DFT results

Tl on the Al site (12-fold site) in ε-Al<sub>8</sub>Fe<sub>5</sub> (substitution level 1/16) was studied in PBEsol, where its energy of substitution equals 2.46 eV.

Within r²SCAN, Ta on the Ga site in 2H-gallium(III) arsenide (substitution level 1/24) is found to have a net μ<sub>spin</sub> per cell of 2 μB and a maximum atom-resolved spin moment of 1.055 μB.

Within r²SCAN, orthorhombic Ga<sub>3</sub>In<sub>3</sub>Cu<sub>2</sub>P<sub>4</sub>S<sub>4</sub> (space group I222, no. 23) is found to have an average distance between Ga and its 4 nearest neighbours of 2.348 angstrom.

Within r²SCAN, monoclinic GaNi<sub>3</sub>Mn (space group C2/c, no. 15) (remark: doubtful) is found to have a ΔE<sub>f</sub> of -0.28 eV atom⁻¹.

Within r²SCAN, neutral Li in an interstitial position in monoclinic Sb<sub>3</sub>AsTe<sub>3</sub> (space group C2/m, no. 12) (calculated in a cell of 42 atoms) is found to have a N(E) within ~0.4 eV of E<sub>F</sub> of 0.344 states/eV per atom.

Nb3Cu2Al4 (space group C2/m) was studied in r²SCAN, where its crystallographic density D<sub>x</sub> equals 6.182 g cm⁻³, its average nearest-neighbor distance equals 2.523 angstrom, its lattice parameter along the a axis equals 9.418 angstrom, its b lattice parameter equals 4.228 angstrom, its c-axis length equals 7.914 angstrom and its conventional unit-cell parameter β equals 118.9 deg.

Within MACE-MPA-0 (machine-learned potential), La4Cd2Zn2SbP3O4 (space group Fmm2) is found to have a volume per atom of 19.9 Å^3/atom.

triclinic Ca<sub>10</sub>N<sub>4</sub>Se<sub>3</sub>S (space group P1, no. 1) was studied in SevenNet-0 (machine-learned potential), where its volume per atom equals 22.0 Å^3/atom.